VGaFe2 [P4/mmm]
functional: LAK
remark: doubtful: it includes the strain energy of another functional's geometry
formation energy: 0.21 eV per atom

2H-CuGaO2 [P63/mmc]
functional: r²SCAN
formation energy: -1.54 eV per atom

KScS2 [P-3m1]
functional: HSE
formation energy: -1.91 eV per atom

BaMg2Sb2 [I4/mmm]
functional: GGA-PBEsol
formation energy: -0.75 eV per atom

NbMoGe4 [C2/m]
functional: PET-OMat-S (machine-learned potential)
formation energy: -0.20 eV per atom

NaLaIn2Cl6 [R3]
functional: r2SCAN+rVV10
formation energy: -1.91 eV per atom

AgBiOSe [P4/nmm]
functional: rVV10
formation energy: -0.70 eV per atom

Ga2S2Te [Cc]
functional: PET-OMat-S (machine-learned potential)
formation energy: -0.53 eV per atom

Ti3InZn2 [P4/mmm]
functional: vdW-DF3-opt1
remark: doubtful: it includes the strain energy of another functional's geometry
formation energy: -0.21 eV per atom

AuAlSe2 [P2/c]
functional: SevenNet-0 (machine-learned potential)
formation energy: -0.53 eV per atom

YLaRu2Sn2 [P4mm]
functional: HSE
remark: doubtful: it includes the strain energy of another functional's geometry
formation energy: -0.69 eV per atom

SnSiGe2S4Se4 [C2/m]
functional: LDA
remark: doubtful: it includes the strain energy of another functional's geometry
formation energy: -0.31 eV per atom

HfAg [Pmma]
functional: r²SCAN
formation energy: 0.11 eV per atom

Ta2WMo3 [P4/mmm]
functional: PET-OMat-S (machine-learned potential)
formation energy: -0.15 eV per atom

Ru2AuAl3 [Cmmm]
functional: LAK
remark: doubtful: it includes the strain energy of another functional's geometry
formation energy: -0.68 eV per atom

SnPb3Ge4Si4 [P1]
functional: WC
remark: doubtful: it includes the strain energy of another functional's geometry
formation energy: 0.22 eV per atom

Pb3SrO4 [Pm-3m]
functional: r²SCAN
formation energy: -1.53 eV per atom

LaAgZn2Al [Imm2]
functional: SCAN
remark: doubtful: it includes the strain energy of another functional's geometry
formation energy: -0.41 eV per atom

Be2ZnCdTe4 [Pc]
functional: HSE
formation energy: -0.53 eV per atom

Ga5AlPBi5 [P3m1]
functional: r²SCAN
formation energy: -0.01 eV per atom

K2Na2SSe [P4mm]
functional: PET-OMat-S (machine-learned potential)
formation energy: -1.09 eV per atom

PbGe2Si5 [R3m]
functional: GGA-PBEsol
formation energy: 0.18 eV per atom

BiAlO3 [R-3]
functional: SCAN
remark: doubtful: it includes the strain energy of another functional's geometry
formation energy: -2.26 eV per atom

TiZrSnC [P-6m2]
functional: GGA-PBEsol
formation energy: -0.83 eV per atom

YCuOTe [P4/nmm]
functional: vdW-DF2
formation energy: -1.97 eV per atom

Cd4Cl3FAt4 [I-42m]
functional: r2SCAN+rVV10+SOC
formation energy: -0.84 eV per atom

Mn3Fe5 [R32]
functional: HSE
formation energy: 0.25 eV per atom

TaRhPtZn [I-4m2]
functional: vdW-DF
formation energy: -0.62 eV per atom

BaSc2Y [P4/mmm]
functional: MACE-MPA-0 (machine-learned potential)
formation energy: 0.25 eV per atom

ScCdInO4 [R3m]
functional: GGA-PBEsol
formation energy: -2.13 eV per atom

Mn2NiPt9 [P-3m1]
functional: optB88-vdW
remark: doubtful: it includes the strain energy of another functional's geometry
formation energy: -0.22 eV per atom

BaSr2SnC [P4/mmm]
functional: r2SCAN-L
formation energy: -0.10 eV per atom